Relaxed structures from a DFT study of Mo on Si's site at the Lomer edge dislocation in Si (Fd-3m)

They can include metastable forms and reference structures, such as a clean host or a free molecule. Learned potentials proposed many of the starting structures, and made any amorphous part.

The defect in the dipole's cell (MoSi559, charge -2, net moment 2 μB), relaxed in r2SCAN:
560
Lattice="19.118 -19.3038 -1.9265 19.1181 19.3038 1.9234 0 0 15.3992" pbc="T T T"
Si 19.194 -17.247 -0.002
Si 21.213 -15.866 -0.003
Si 17.381 -15.842 -0.002
Si 15.886 -11.679 -0.003
Si 19.626 -11.738 -0.003
Si 23.472 -11.734 -0.003
Si 12.106 -11.569 -0.01
Si 25.454 -10.371 -0.003
Si 14.034 -10.3 -0.006
Si 17.78 -10.317 -0.003
Si 21.554 -10.347 -0.003
Si 8.278 -6.473 -0.003
Si 12.118 -6.478 -0.005
Si 15.839 -6.302 -0.002
Si 19.55 -6.185 -0.004
Si 23.407 -6.167 -0.002
Si 27.354 -6.041 -0.002
Si 31.274 -6.04 -0.001
Si 10.2 -5.238 -0.003
Si 6.496 -5.021 -0.002
Si 13.904 -5.024 -0.003
Si 17.598 -4.81 -0.003
Si 21.419 -4.795 -0.004
Si 25.301 -4.743 -0.001
Si 33.332 -4.737 -0.001
Si 29.318 -4.581 0
Si 9.019 -1.24 -0.002
Si 11.405 -1.237 -0.001
Si 5.415 -0.763 -0.001
Si 15.009 -0.759 -0.003
Si 1.538 -0.706 -0.001
Si 18.891 -0.686 -0.014
Si 35.895 -0.663 -0.003
Si 22.774 -0.613 -0.024
Si 26.719 -0.594 0.031
Si 31.946 -0.542 -0.003
Si 18.847 -18.591 1.923
Si 17.574 -14.484 1.923
Si 21.395 -14.495 1.923
Si 19.529 -13.106 1.923
Si 23.399 -13.137 1.922
Si 15.82 -12.99 1.924
Si 10.176 -9.042 1.905
Si 14.047 -9.013 1.92
Si 17.788 -8.977 1.922
Si 21.558 -8.955 1.922
Si 25.452 -8.936 1.922
Si 29.312 -8.931 1.923
Si 12.111 -7.766 1.914
Si 8.264 -7.748 1.923
Si 15.893 -7.621 1.921
Si 19.638 -7.557 1.92
Si 23.478 -7.569 1.922
Si 27.38 -7.487 1.923
Si 10.208 -3.991 1.923
Si 6.593 -3.719 1.923
Si 13.821 -3.721 1.924
Si 17.42 -3.445 1.917
Si 21.245 -3.411 1.909
Si 25.178 -3.347 1.924
Si 33.458 -3.337 1.923
Si 29.324 -3.129 1.932
Si 8.518 -2.476 1.923
Si 11.898 -2.475 1.923
Si 4.992 -2.098 1.925
Si 15.426 -2.097 1.923
Si 19.233 -2.031 1.916
Si 23.095 -1.991 1.917
Si 35.565 -2.017 1.922
Si 27.091 -1.926 1.949
Si 31.563 -1.893 1.924
Si 7.947 1.897 1.924
Si 12.462 1.896 1.923
Si 3.939 2.023 1.924
Si 16.455 2.027 1.923
Si 20.307 2.066 1.929
Si 24.102 2.08 1.948
Si 34.51 2.102 1.921
Si 27.602 2.467 1.917
Si 30.986 2.479 1.921
Si 10.206 3.111 1.923
Si 6.049 3.342 1.923
Si 14.354 3.349 1.923
Si 18.292 3.447 1.923
Si 22.117 3.466 1.917
Si 25.68 3.718 1.914
Si 32.91 3.723 1.922
Si 29.289 3.985 1.918
Si 8.26 7.482 1.924
Si 12.128 7.483 1.924
Si 16.029 7.576 1.926
Si 19.856 7.591 1.94
Si 23.614 7.623 1.922
Si 27.331 7.678 1.879
Si 10.196 8.926 1.924
Si 14.053 8.937 1.924
Si 17.937 8.976 1.932
Si 21.721 8.985 1.922
Si 25.453 9.007 1.922
Si 29.269 8.965 1.9
Si 23.684 12.997 1.922
Si 16.106 13.143 1.926
Si 19.975 13.113 1.924
Si 18.11 14.501 1.924
Si 21.93 14.489 1.923
Si 19.196 -17.246 3.848
Si 21.215 -15.866 3.847
Si 17.384 -15.84 3.848
Si 15.893 -11.675 3.849
Si 19.629 -11.737 3.848
Si 23.473 -11.734 3.847
Si 12.119 -11.56 3.849
Si 25.454 -10.37 3.847
Si 14.044 -10.293 3.849
Si 17.785 -10.312 3.85
Si 21.556 -10.345 3.847
Si 8.282 -6.473 3.849
Si 12.11 -6.493 3.848
Si 15.837 -6.303 3.846
Si 19.549 -6.182 3.842
Si 23.402 -6.168 3.847
Si 27.352 -6.041 3.848
Si 10.202 -5.238 3.848
Si 6.498 -5.023 3.848
Si 13.897 -5.034 3.847
Si 17.596 -4.807 3.844
Si 21.418 -4.791 3.839
Si 25.295 -4.745 3.849
Si 33.33 -4.735 3.848
Si 9.016 -1.242 3.848
Si 11.4 -1.24 3.849
Si 5.416 -0.764 3.849
Si 14.995 -0.763 3.848
Si 1.54 -0.706 3.85
Si 18.858 -0.703 3.848
Si 35.899 -0.663 3.847
Si 31.953 -0.541 3.848
Si 7.554 0.545 3.849
Si 12.861 0.547 3.848
Si 3.606 0.669 3.849
Si 16.8 0.676 3.848
Si 20.666 0.717 3.849
Si 34.089 0.769 3.847
Si 28.11 1.242 3.846
Si 30.492 1.246 3.848
Si 10.199 4.573 3.848
Si 6.175 4.741 3.849
Si 14.218 4.743 3.849
Si 18.104 4.812 3.85
Si 21.918 4.82 3.845
Si 25.594 5.015 3.846
Si 33.008 5.026 3.847
Si 29.298 5.233 3.844
Si 8.238 6.035 3.848
Si 12.161 6.037 3.848
Si 16.108 6.172 3.849
Si 19.967 6.203 3.848
Si 23.673 6.312 3.848
Si 27.374 6.464 3.845
Si 31.219 6.469 3.845
Si 21.724 10.323 3.846
Si 25.459 10.293 3.847
Si 14.053 10.37 3.85
Si 19.877 11.745 3.848
Si 23.615 11.682 3.846
Si 12.13 11.817 3.85
Si 22.121 15.847 3.848
Si 18.291 15.873 3.849
Si 20.31 17.253 3.848
Si 31.275 -6.043 3.85
Si 29.319 -4.586 3.853
Si 22.72 -0.667 3.854
Si 26.663 -0.556 3.854
Si 24.528 0.758 3.868
Si 17.945 10.361 3.855
Si 16.028 11.743 3.852
Si 18.847 -18.591 5.773
Si 17.574 -14.484 5.774
Si 21.395 -14.495 5.773
Si 19.529 -13.106 5.773
Si 23.399 -13.137 5.772
Si 15.82 -12.99 5.774
Si 10.177 -9.041 5.793
Si 14.049 -9.009 5.777
Si 17.792 -8.971 5.774
Si 21.557 -8.953 5.773
Si 25.451 -8.936 5.773
Si 29.311 -8.931 5.772
Si 12.112 -7.765 5.783
Si 8.264 -7.747 5.775
Si 15.896 -7.616 5.775
Si 23.477 -7.568 5.773
Si 19.643 -7.547 5.774
Si 27.379 -7.487 5.773
Si 10.206 -3.992 5.774
Si 6.592 -3.72 5.774
Si 13.817 -3.723 5.771
Si 17.409 -3.455 5.773
Si 21.225 -3.436 5.773
Si 25.166 -3.35 5.773
Si 33.458 -3.338 5.773
Si 29.312 -3.119 5.773
Si 8.516 -2.477 5.773
Si 11.895 -2.476 5.774
Si 4.992 -2.098 5.774
Si 15.42 -2.099 5.772
Si 19.218 -2.046 5.773
Si 23.069 -2.029 5.774
Si 35.566 -2.018 5.772
Si 27.062 -1.905 5.772
Si 31.561 -1.894 5.773
Si 7.948 1.896 5.773
Si 12.46 1.896 5.773
Si 3.94 2.023 5.774
Si 16.45 2.025 5.773
Si 20.299 2.058 5.773
Si 24.084 2.099 5.772
Si 34.514 2.103 5.772
Si 27.61 2.473 5.772
Si 30.991 2.479 5.773
Si 10.205 3.111 5.773
Si 6.049 3.342 5.773
Si 14.352 3.347 5.773
Si 18.289 3.442 5.773
Si 22.104 3.467 5.773
Si 25.685 3.715 5.772
Si 32.914 3.724 5.772
Si 29.297 3.99 5.773
Si 8.26 7.482 5.774
Si 12.13 7.482 5.774
Si 16.032 7.573 5.774
Si 19.872 7.568 5.773
Si 23.607 7.624 5.773
Si 27.37 7.74 5.773
Si 10.197 8.925 5.774
Si 14.055 8.935 5.773
Si 17.948 8.962 5.774
Si 21.719 8.988 5.773
Si 25.452 9.011 5.773
Si 29.302 9.005 5.773
Si 23.686 12.995 5.772
Si 16.104 13.147 5.774
Si 19.977 13.113 5.773
Si 18.111 14.501 5.773
Si 21.931 14.489 5.773
Si 19.194 -17.247 7.698
Si 21.213 -15.866 7.697
Si 17.382 -15.842 7.698
Si 15.887 -11.676 7.7
Si 19.626 -11.737 7.699
Si 23.471 -11.734 7.697
Si 12.107 -11.567 7.707
Si 25.453 -10.37 7.697
Si 14.035 -10.299 7.702
Si 17.781 -10.313 7.698
Si 21.554 -10.346 7.698
Si 8.278 -6.473 7.701
Si 12.119 -6.477 7.702
Si 15.841 -6.299 7.702
Si 19.551 -6.181 7.705
Si 23.403 -6.168 7.699
Si 27.352 -6.041 7.698
Si 31.276 -6.043 7.695
Si 10.2 -5.238 7.7
Si 6.496 -5.021 7.7
Si 13.905 -5.023 7.701
Si 17.6 -4.805 7.703
Si 21.42 -4.789 7.708
Si 25.296 -4.745 7.697
Si 33.332 -4.737 7.697
Si 29.32 -4.586 7.692
Si 9.016 -1.242 7.698
Si 11.4 -1.239 7.699
Si 5.416 -0.764 7.699
Si 14.995 -0.764 7.697
Si 1.54 -0.706 7.7
Si 18.858 -0.703 7.699
Si 22.72 -0.666 7.693
Si 35.899 -0.663 7.697
Si 26.664 -0.556 7.691
Si 31.953 -0.541 7.697
Si 7.554 0.545 7.699
Si 12.862 0.548 7.698
Si 3.606 0.669 7.699
Si 16.8 0.675 7.697
Si 20.666 0.717 7.697
Si 24.528 0.758 7.676
Si 34.089 0.768 7.696
Si 28.11 1.242 7.699
Si 30.492 1.246 7.698
Si 10.199 4.573 7.699
Si 6.175 4.741 7.698
Si 14.218 4.743 7.699
Si 18.104 4.812 7.697
Si 21.919 4.82 7.702
Si 25.594 5.014 7.7
Si 33.008 5.026 7.698
Si 29.297 5.233 7.701
Si 8.238 6.035 7.699
Si 12.161 6.037 7.699
Si 16.108 6.172 7.698
Si 19.967 6.202 7.698
Si 23.673 6.312 7.698
Si 27.374 6.464 7.701
Si 31.219 6.468 7.699
Si 21.724 10.323 7.699
Si 25.46 10.294 7.699
Si 14.055 10.368 7.698
Si 17.946 10.361 7.693
Si 16.029 11.743 7.696
Si 19.878 11.745 7.699
Si 23.615 11.682 7.699
Si 12.132 11.814 7.699
Si 22.121 15.846 7.698
Si 18.291 15.872 7.699
Si 20.31 17.253 7.698
Si 18.843 -18.592 9.623
Si 17.565 -14.484 9.624
Si 21.39 -14.495 9.623
Si 19.523 -13.107 9.623
Si 23.396 -13.137 9.622
Si 15.809 -12.992 9.624
Si 10.181 -9.032 9.629
Si 14.049 -9.009 9.625
Si 17.789 -8.977 9.625
Si 21.558 -8.955 9.624
Si 25.452 -8.936 9.623
Si 29.311 -8.93 9.622
Si 8.259 -7.751 9.626
Si 12.115 -7.759 9.625
Si 15.896 -7.619 9.624
Si 19.639 -7.556 9.626
Si 23.478 -7.569 9.623
Si 27.38 -7.487 9.622
Si 10.207 -3.989 9.624
Si 6.593 -3.718 9.625
Si 13.824 -3.715 9.625
Si 17.422 -3.443 9.629
Si 21.247 -3.409 9.638
Si 25.179 -3.346 9.622
Si 33.459 -3.339 9.622
Si 29.325 -3.13 9.613
Si 8.518 -2.474 9.624
Si 11.898 -2.474 9.624
Si 4.992 -2.097 9.624
Si 15.428 -2.093 9.625
Si 19.234 -2.03 9.631
Si 23.097 -1.989 9.63
Si 35.565 -2.018 9.622
Si 27.093 -1.927 9.595
Si 31.563 -1.894 9.62
Si 7.947 1.897 9.623
Si 12.463 1.896 9.624
Si 3.939 2.023 9.624
Si 16.456 2.026 9.623
Si 20.307 2.066 9.618
Si 24.102 2.08 9.597
Si 34.51 2.102 9.622
Si 27.602 2.466 9.628
Si 30.986 2.479 9.624
Si 10.206 3.111 9.624
Si 6.049 3.342 9.623
Si 14.354 3.348 9.624
Si 18.292 3.447 9.623
Si 22.117 3.465 9.629
Si 25.68 3.718 9.631
Si 32.91 3.723 9.623
Si 29.29 3.985 9.627
Si 8.259 7.482 9.624
Si 12.128 7.483 9.623
Si 16.029 7.575 9.621
Si 19.856 7.591 9.606
Si 23.614 7.622 9.624
Si 10.196 8.925 9.624
Si 14.053 8.936 9.623
Si 17.937 8.976 9.615
Si 21.721 8.985 9.624
Si 25.453 9.008 9.623
Si 29.269 8.965 9.644
Si 23.684 12.997 9.624
Si 16.106 13.143 9.623
Si 19.975 13.113 9.623
Si 18.11 14.501 9.623
Si 21.93 14.49 9.623
Si 27.332 7.679 9.666
Si 19.18 -17.245 11.548
Si 21.205 -15.867 11.547
Si 17.362 -15.842 11.547
Si 15.888 -11.678 11.548
Si 19.626 -11.738 11.548
Si 23.472 -11.734 11.547
Si 12.111 -11.563 11.548
Si 25.454 -10.37 11.547
Si 14.039 -10.297 11.548
Si 17.781 -10.316 11.548
Si 21.555 -10.347 11.547
Si 8.278 -6.472 11.549
Si 12.118 -6.477 11.548
Si 15.839 -6.302 11.549
Si 19.55 -6.185 11.55
Si 23.407 -6.167 11.548
Si 27.355 -6.041 11.547
Si 31.274 -6.041 11.547
Si 10.2 -5.237 11.549
Si 6.495 -5.021 11.549
Si 13.904 -5.024 11.549
Si 17.598 -4.809 11.549
Si 25.301 -4.743 11.547
Si 33.332 -4.737 11.547
Si 29.318 -4.581 11.545
Si 9.019 -1.239 11.548
Si 11.405 -1.236 11.549
Si 5.415 -0.763 11.549
Si 15.011 -0.757 11.55
Si 1.538 -0.706 11.55
Si 35.895 -0.663 11.548
Si 26.722 -0.596 11.514
Si 31.947 -0.542 11.547
Si 7.554 0.546 11.549
Si 12.871 0.55 11.548
Si 3.605 0.669 11.549
Si 24.683 0.766 11.49
Si 34.082 0.766 11.546
Si 30.487 1.247 11.55
Si 10.197 4.573 11.549
Si 6.172 4.741 11.548
Si 14.215 4.745 11.548
Si 18.098 4.824 11.542
Si 21.872 4.883 11.511
Si 32.994 5.025 11.548
Si 8.236 6.035 11.549
Si 12.158 6.038 11.549
Si 16.1 6.177 11.549
Si 19.933 6.243 11.53
Si 23.68 6.297 11.541
Si 21.721 10.323 11.548
Si 14.053 10.371 11.548
Si 17.946 10.359 11.546
Si 16.029 11.742 11.548
Si 19.876 11.745 11.548
Si 23.613 11.682 11.548
Si 12.13 11.818 11.548
Si 22.12 15.847 11.548
Si 18.29 15.873 11.549
Si 20.309 17.253 11.548
Si 21.419 -4.795 11.551
Si 18.893 -0.685 11.562
Si 22.775 -0.613 11.573
Si 16.821 0.683 11.551
Si 20.703 0.757 11.557
Si 28.111 1.239 11.559
Si 29.265 5.219 11.561
Si 27.285 6.359 11.591
Si 31.194 6.456 11.554
Si 25.453 10.289 11.551
Si 25.501 4.848 11.66
Si 18.843 -18.592 13.473
Si 17.565 -14.485 13.471
Si 21.39 -14.495 13.472
Si 19.523 -13.108 13.472
Si 23.396 -13.137 13.471
Si 15.808 -12.994 13.472
Si 10.181 -9.032 13.468
Si 14.049 -9.009 13.472
Si 17.789 -8.977 13.473
Si 21.559 -8.955 13.472
Si 25.454 -8.936 13.472
Si 29.312 -8.93 13.472
Si 8.259 -7.751 13.472
Si 12.115 -7.76 13.471
Si 15.896 -7.619 13.473
Si 19.64 -7.556 13.472
Si 23.48 -7.569 13.472
Si 27.381 -7.486 13.472
Si 10.207 -3.989 13.473
Si 6.593 -3.717 13.473
Si 13.823 -3.716 13.473
Si 17.416 -3.45 13.473
Si 21.24 -3.42 13.473
Si 25.185 -3.347 13.473
Si 33.458 -3.34 13.473
Si 29.318 -3.124 13.473
Si 8.518 -2.474 13.473
Si 11.898 -2.474 13.473
Si 4.992 -2.097 13.474
Si 15.428 -2.095 13.472
Si 19.23 -2.043 13.473
Si 23.095 -2.01 13.474
Si 35.565 -2.019 13.472
Si 27.083 -1.909 13.473
Si 31.562 -1.896 13.472
Mo 23.427 1.512 13.467
Si 7.946 1.897 13.473
Si 12.472 1.898 13.473
Si 3.934 2.024 13.474
Si 16.479 2.035 13.473
Si 20.387 2.133 13.474
Si 34.48 2.106 13.471
Si 27.445 2.442 13.472
Si 30.928 2.497 13.472
Si 10.207 3.112 13.473
Si 6.046 3.342 13.473
Si 25.239 3.269 13.471
Si 14.366 3.352 13.473
Si 18.312 3.471 13.474
Si 22.151 3.652 13.474
Si 32.87 3.724 13.471
Si 29.172 3.951 13.472
Si 8.259 7.482 13.473
Si 12.128 7.484 13.473
Si 16.028 7.577 13.473
Si 19.859 7.585 13.473
Si 23.6 7.608 13.472
Si 27.347 7.699 13.472
Si 10.196 8.926 13.474
Si 14.052 8.938 13.474
Si 17.939 8.973 13.473
Si 21.72 8.985 13.472
Si 25.444 8.996 13.472
Si 29.28 8.979 13.472
Si 23.683 12.997 13.472
Si 16.106 13.143 13.474
Si 19.975 13.113 13.473
Si 18.11 14.501 13.473
Si 21.929 14.49 13.473
Si 25.501 4.848 15.284
Si 7.554 0.545 15.398
Si 12.871 0.549 15.398
Si 3.605 0.669 15.399
Si 16.819 0.682 15.395
Si 20.702 0.755 15.39
Si 34.082 0.766 15.397
Si 28.11 1.24 15.384
Si 30.487 1.247 15.395
Si 10.197 4.573 15.398
Si 6.173 4.74 15.398
Si 14.215 4.745 15.398
Si 18.098 4.824 15.404
Si 21.872 4.883 15.435
Si 32.993 5.024 15.395
Si 29.265 5.218 15.383
Si 8.237 6.035 15.398
Si 12.158 6.038 15.398
Si 16.1 6.177 15.398
Si 19.933 6.243 15.415
Si 23.68 6.298 15.404
Si 27.284 6.359 15.353
Si 31.194 6.455 15.389
Si 21.721 10.323 15.397
Si 25.453 10.289 15.394
Si 14.053 10.371 15.399
Si 17.946 10.359 15.401
Si 16.029 11.742 15.399
Si 19.876 11.745 15.398
Si 23.613 11.682 15.396
Si 12.13 11.818 15.399
Si 22.12 15.847 15.398
Si 18.29 15.872 15.399
Si 20.309 17.253 15.398
Si 24.677 0.77 15.451
